DFT results

Si(NHSiH<sub>3</sub>)<sub>2</sub>(OH)-NHSiH<sub>3</sub> + NH<sub>4</sub>⁺/HF<sub>2</sub>⁻ reaction in water (Si–N cleavage, silicon nitride cluster model), associative reaction path, 1 M etchant as a preformed complex, 3 added explicit waters; ωB97M-V/SMD//B3LYP-D4 (remark: this method missed its lab check; ωB97M-V's Si-N barriers are far below those from measured etch rates); electronic part (gas phase) of the Gibbs activation barrier at 25 °C: -16.2 kJ mol⁻¹; solvation contribution to the Gibbs free energy of activation (implicit solvent, 25 °C): -1.4 kJ mol⁻¹; ZPE correction to the activation free energy at 25 °C: 17.3 kJ mol⁻¹; ΔH‡_thermal (25 °C, excl. ZPE): -2.1 kJ mol⁻¹; entropy term (-TΔS) of the free energy barrier at 25 °C: 59.6 kJ mol⁻¹
SiH2 adsorbed on Ru(0001), with a quarter layer of O in hcp hollows (2×2), coverage 0.99 per nm², intact; r²SCAN+rVV10 (remark: not checked against measurements; a bond of the surface opens); adsorption energy (negative if bound): -4.62 eV